DFT results

magnesium nitride(101̄0) in #194, thickness t = 9.0 Å
functional: HSE12
conduction band minimum below the vacuum level: 2.53 eV

YScPt4Al2 in P-6m2
functional: HSE03
average DOS within approximately ±0.4 eV of the Fermi level: 0.439 states/eV per atom

nickel(II) telluride in #160, two-dimensional crystal, N = 2 layers
functional: r²SCAN+rVV10+SOC
computed band gap: 0.00 eV

wattersite CrHg₅O₆, neutral O vacancy (site 3 of 3), 24-atom cell, μi = μi(pure element)
functional: MS2
remark: doubtful: it includes the strain energy of another functional's geometry
energy of formation: 1.45 eV

Ba2PbBr3I3 in P-62m
functional: r²SCAN
elastic-constant Debye temperature TD: 158.2 K

ordered Cd₀.₈Zn₀.₂Se₀.₂Te₀.₈ in #160
functional: PBEsol
mh* (harmonic average over directions): 0.135 m_0

B₄PAsSb₂ in #160, neutral Sb vacancy (site 2 of 2), simulation box of 32 atoms
functional: mBJ
total spin magnetic moment of the cell: 1 μB
maximum spin magnetic moment on a single atom: 0.336 μB

Cu₂MoSe₄ in #121, two-dimensional crystal, N = 3 layers
functional: r²SCAN+rVV10
average electron effective mass: 0.92 m_0

In₃Ga₃SeTe₅ in #8, neutral Ga vacancy (site 3 of 3), simulation box of 36 atoms
functional: HSE06+D3(BJ)
computed largest energy gap near the Fermi level: 0.282 eV
computed ε(lowest unoccupied) − ε(highest occupied): 0.000 eV

Ti4Ga5Sn in P4/m, (110) surface, 9.0 Å film
functional: HSE06
remark: doubtful: it includes the strain energy of another functional's geometry
surface energy: 2.02 J/m2

Ga₃PAs₂ in #6, neutral P interstitial, simulation box of 24 atoms
functional: HLE17
computed ε(lowest unoccupied) − ε(highest occupied): 0.000 eV

YScIrNi in F-43m, (110) surface, 6.9 Å film
functional: r²SCAN
surface energy: 1.46 J/m2